Mg6Ca15Sb4As2S12 (C2/m) by r2SCAN+rVV10 -> formation energy -1.8 eV/atom
Ni5CdB4 (C2/m) by DFT-r2SCAN -> formation energy -0.2 eV/atom
Sn3Ti4CaO12 (Pmmn) by DFT-r2SCAN -> formation energy -2.7 eV/atom
LiMnN (P4/mmm) by DFT-r2SCAN -> formation energy -0.4 eV/atom
Zr3N4 (R-3m) by DFT-PBEsol -> formation energy -1.6 eV/atom
ordered ZnTe0.75Se0.25 (P-43m) by r2SCAN+rVV10 -> formation energy -0.6 eV/atom
BiW3Ta26 (P4/mmm) by DFT-PBEsol -> formation energy 0.0 eV/atom
Ni3Hf2Si4 (Cmce) by DFT-r2SCAN -> formation energy -0.8 eV/atom
MoTi2Te2S4 (P2_1/m) by r2SCAN+rVV10 -> formation energy -1.1 eV/atom
TaBiO4 (P2/c) by DFT-r2SCAN -> formation energy -2.4 eV/atom
CoAgP2S6 (C2) by r2SCAN+rVV10 -> formation energy -0.3 eV/atom
Al7LiAs6S2 (Pbam) by r2SCAN+rVV10 -> formation energy -0.8 eV/atom
sulvanite-type TaCu3S4 by DFT-r2SCAN -> formation energy -0.7 eV/atom
GaHf2Ge (Pmma) by DFT-r2SCAN -> formation energy -0.7 eV/atom
CaSi4O9 (P321) by DFT-r2SCAN -> formation energy -3.0 eV/atom
AgCs2I3 (Pnma) by r2SCAN+rVV10 -> formation energy -1.3 eV/atom
Ta3AgLu12O28 (P2) by r2SCANh -> formation energy -3.4 eV/atom
Ti6SiN4 (Cmcm) by DFT-r2SCAN -> formation energy -1.6 eV/atom
IrTi8Al15O40 (P1) by DFT-HSE06 -> formation energy -3.0 eV/atom
NbNaSiO5 (P2_1/c) by DFT-r2SCAN -> formation energy -2.9 eV/atom
Cd30SnSe22S10 (Cm) by r2SCAN+rVV10 -> formation energy -0.7 eV/atom
Zn26ZrSe27 (F-43m) by r2SCAN+rVV10 -> formation energy -0.8 eV/atom
Ta2Te3 (C2/m) by optB86b-vdW -> formation energy -0.3 eV/atom
BaSr5Fe2Ga2O12 (Amm2) by r2SCAN+U -> formation energy -2.6 eV/atom
Sn4Ga3In3CdHg3P14 (C2) by r2SCAN+rVV10 -> formation energy -0.2 eV/atom
Pb4InZr27Ba4 (Cmm2) by DFT-r2SCAN -> formation energy -0.1 eV/atom
TiZrHSe (P4/nmm) by r2SCAN+rVV10 -> formation energy -0.9 eV/atom
LaBa3H9 (P3m1) by DFT-r2SCAN -> formation energy -0.6 eV/atom
Li3Ag9Te2 (P21/m) by DFT-r2SCAN -> formation energy -0.3 eV/atom
Ac7BaSb5Te2Se (P4/mmm) by r2SCAN+rVV10 -> formation energy -1.7 eV/atom
PdRhLaP (Cmcm) by DFT-PBEsol -> formation energy -1.1 eV/atom
GaZn2Ta (I4/mmm) by DFT-r2SCAN -> formation energy 0.0 eV/atom